Calculated properties

TaWC2 in P4/mmm (-1.5% biaxial strain in the (001) plane) was studied in DFT-PBE, where its density of states within about 0.2 eV of the Fermi energy equals 0.389 states/eV per atom and its Fermi-surface average of vF equals 8.419 10⁵ m/s. trigonal ScTa3Fe8 intermetallic in P3m1, No. 156 (spins ferromagnetic) was studied in DFT-PBE, where its volume per atom equals 13.2 Å3/atom. Within DFT (r2SCAN), hexagonal magnesium sulfide MgS in P63mc, No. 186 is found to have a ΔHf of -1.67 eV per atom. When MgS (Fm-3m) is measured, the formation enthalpy is -346 kJ/mol, or -1.79 eV/atom (298.15 K). Al2AsSb in P3m1 (+3% uniaxial strain along [1-100]) was studied in DFT-PBE (remark: doubtful: the gap is so narrow that the bands may be crossed or inverted), where its calculated VBM–CBM gap equals 0.02 eV. hexagonal AuHg intermetallic in P63/mmc, No. 194 was studied in DFT (LDA), where its volume per atom equals 21.3 Å3/atom. Within DFT-PBEsol, rhombohedral ordered SnS0.5Se0.5 in R-3m, No. 166 is found to have a Hill shear modulus of 30.94 GPa, an E_Hill of 78.75 GPa, an elastic constant C11 of 97.66 GPa, an elastic constant C12 of 29.69 GPa, an elastic constant C13 of 46.27 GPa and an elastic constant C33 of 79.57 GPa. Within DFT-PBE, Na5LiF6 in P-3m1 is found to have a me* of 0.62 mₑ. orthorhombic ordered Ga0.5Al0.5P in Ima2, No. 46 was studied in MACE-MPA-0 (machine-learned potential), where its volume per atom equals 20.8 Å3/atom. Within DFT (LDA), orthorhombic ordered Mo0.75W0.25S2 in Imm2, No. 44 (+1% uniaxial strain along [100]) is found to have a volume per atom of 17.0 Å3/atom. Within SevenNet-l3i5 (machine-learned potential), SnGeTe2 in Pm is found to have an energy relative to the P2/m ordering of -11.62 meV atom⁻¹. Within DFT (r2SCAN), Cs2ZrF4I2 in P4/mmm is found to have a DOS(EF) of 0.489 states/eV per atom. orthorhombic scandium cobalt silicide Sc3Co2Si3 in Cmcm, No. 63 (at 10 GPa) was studied in DFT-PBEsol, where its volume per atom equals 14.3 Å3/atom.